* Nb3AlC2 in P63/mmc, no. 194: PET-OMAD-S (machine-learned potential) volume 13.3 Å³ per atom
* Co4NiSi10 in I4/m, no. 87, (001) biaxial strain, ε = -0.75%: DFT-PBE density of states within about 0.4 eV of the Fermi level 0.281 states/eV per atom
* In4TiAlAs5P in Cm: PET-OMat-S (machine-learned potential) lowest optical phonon at the zone centre (negative if imaginary) 42.72 cm⁻¹
* Mn2Pd3Ag3 in I4mm, no. 107, -0.75% axial strain in the [001] direction: SevenNet-l3i5 (machine-learned potential) volume 16.1 Å³ per atom
* ordered HgS0.5Se0.5 in Pmc21, no. 26: Stillinger-Weber (force field) lowest optical phonon at the zone centre (negative if imaginary) 47.68 cm⁻¹
* ordered Ta0.5Nb0.5O2 in P21/c, no. 14, +3% axial strain along [100] at fixed cross-section: DFT-r2SCAN mean distance to the nearest neighbour 2.029 Å, shortest distance from O to its first shell of neighbours 2.024 Å, longest distance from O to its first shell of neighbours 2.128 Å
* V2Mo2O11 in R-3m, no. 166, -1.5% axial strain in the [0001] direction: PBE+D3(BJ) volume 13.9 Å³ per atom
* lithium nickel dioxide in P4/mmm, no. 123, (110) biaxial strain, ε = +0.75%: DFT-PBEsol net magnetic moment 0.00 μB per atom
* ordered Sn0.125Ge0.875S0.25Se0.75 in Pm, no. 6, (001) biaxial strain, ε = -0.8%: rev-vdW-DF2 longest distance from Sn to its first shell of neighbours 2.770 Å, strain normal to the (001) plane 0.275 %
* breithauptite (nickel monoantimonide), (0001) biaxial strain, ε = +0.75%: DFT-PBE lattice constant a 3.999 Å, lattice constant c 5.128 Å, density 8.437 g/cm³, mean distance to the nearest neighbour 2.603 Å, shortest distance from Sb to its first shell of neighbours 2.641 Å, longest distance from Sb to its first shell of neighbours 2.641 Å [measured: unstrained NiSb (NiAs type (B8), P63/mmc): a = 3.942, c = 5.155 Å (50 at.% Sb); unstrained NiSb (hexagonal, P63/mmc): density 8.74 g/cm³ (298 K)]
* CoNi3Si8 in Cmmm, no. 65, -3% axial strain in the [001] direction: DFT-PBE longest distance from Si to its first shell of neighbours 2.736 Å, mean transverse strain 1.077 %
* ferroelectric lithium metaniobate in R3c, no. 161, under 1.5 GPa pressure: DFT-PBEsol change in volume -1.262 %
* CsAsCl4 in Cmmm, no. 65: DFT (LDA) (remark: doubtful) hole mass (harmonic mean over directions) 1.410 m_e
* Co2AgAl2 in I4/mmm, no. 139: DFT-PBE (remark: doubtful) density of states within about 0.2 eV of the Fermi level 0.751 states/eV per atom
* stannous telluride in Fm-3m, no. 225, lattice fixed to that of GeTe: DFT-r2SCAN bulk modulus 94 GPa [measured: unstrained SnTe (cubic, Fm-3m): bulk modulus 43.5 GPa (300 K)]
* Fe2CoNi in Fm-3m, no. 225: rVV10 net magnetic moment 1.92 μB per atom